Computed values

## TiCoCuAl (F-43m)
DFT (PBEsol) results
K$_{0}$: 173 GPa

## TaSn$_{3}$SSe$_{7}$ (P3m1)
rVV10 results
K$_{0}$: 36 GPa

## LaNiO$_{6}$Cl (P312)
hybrid DFT (HSE06) results
remark: not the ground state
K$_{0}$: 149 GPa

## CsGeBiCl$_{6}$ (P312), on the lattice of CsGeBiBr6
DFT (PBEsol) results
K$_{0}$: 6 GPa

## Re3Pt5 (Cmmm)
SevenNet-0 (machine-learned potential) results
K$_{0}$: 307 GPa

## Y4GaAlN6 (C2/m)
PET-OMat-S (machine-learned potential) results
K$_{0}$: 158 GPa

## ZrCo$_{7}$ (Fm-3m), on the lattice of ZrIr7
DFT (r2SCAN) results
K$_{0}$: 54 GPa

## SbInO$_{3}$ (Cm)
DFT (PBEsol) results
remark: doubtful: it relaxed to a cell whose proportions differ from the given one's by over 8%
K$_{0}$: 80 GPa

## Zr3Fe2Au (P4/mmm)
DFT (PBEsol) results
K$_{0}$: 159 GPa

## Zr$_{5}$Ge (P-62m)
DFT (PBEsol) results
K$_{0}$: 107 GPa

## Pb$_{2}$Sn$_{3}$O$_{8}$ (C2/m), on the lattice of Ca2Sn3O8
DFT (r2SCAN) results
K$_{0}$: 165 GPa

## Au2AlGaO4 (R-3m), on the lattice of Ag2AlGaO4
DFT (r2SCAN) results
K$_{0}$: 192 GPa

## KZnP (P-6m2)
DFT (PBEsol) results
K$_{0}$: 41 GPa

## ScTaMoIr (F-43m), on the lattice of TiTaMoIr
hybrid DFT (HSE06) results
K$_{0}$: 266 GPa

## BeZnSi2As4 (C2)
MACE-MPA-0 (machine-learned potential) results
K$_{0}$: 74 GPa

## AlIn$_{5}$P$_{4}$Sb$_{2}$ (Cm)
MACE-MPA-0 (machine-learned potential) results
K$_{0}$: 58 GPa